- AuP2 (P21/c): DFT-PBEsol (remark: doubtful: the gap is so narrow that the bands may be inverted) electron band mass 0.16 m₀
- CsBa2F5 (I4/mmm): rev-vdW-DF2 electron band mass 0.49 m₀
- Pb3MgS3Se (R3m): HLE17 electron band mass 0.35 m₀
- BeCdSSe (R3m): mBJ electron band mass 0.25 m₀
- Ba2MgCdZn2Se6 (C2/m): DFT (LDA) electron band mass 0.38 m₀
- Sn2S5 (C2/m): DFT-PBEsol (remark: doubtful) electron band mass 0.28 m₀
- PbZn3S2Se2 (Cmm2): OFR2 electron band mass 0.29 m₀
- KTlPb2Br6 (R3): AM05 electron band mass 0.60 m₀
- Na2AcYTe4 (P2/m): hybrid DFT (HSE06) (remark: doubtful) electron band mass 0.45 m₀
- Ba3SrHf2Se8 (C2): DFT-PBEsol electron band mass 1.86 m₀
- Ga2CS (I-42d): OFR2 electron band mass 0.35 m₀
- MgCu2SiS4 (I-42m): DFT (r2SCAN) electron band mass 0.28 m₀
- Cu3NbSe3Te (R3m): r²SCAN+D3(BJ)-ATM electron band mass 1.02 m₀
- half-Heusler NbIrGe: DFT (r2SCAN) electron band mass 0.25 m₀
- Cs2KInBr2Cl2 (P2/m): HLE16 electron band mass 1.07 m₀
- Ba2ZrPdO6 (Fm-3m): DFT (LDA) (remark: doubtful) electron band mass 0.38 m₀
- Lu4Cu4O4SSe3 (P4mm): DFT (r2SCAN) electron band mass 0.24 m₀
- Ga3Al2BN6 (P3m1): DFT (r2SCAN) electron band mass 0.29 m₀
- InAlGaP3 (Cc): SCAN+rVV10 (remark: doubtful) electron band mass 0.36 m₀
- Ga5P2As2Sb (I-4m2): DFT (LDA) electron band mass 0.03 m₀
- Li3Lu2ScTe6 (P-31m): DFT (r2SCAN) electron band mass 0.56 m₀
- TlPS2Se2 (P1): N12 (remark: doubtful) electron band mass 0.30 m₀
- MgZnSn2P3Sb (P1): SG4 electron band mass 0.07 m₀
- AgZn2AlSe4 (I-42m): DFT-PBEsol electron band mass 0.10 m₀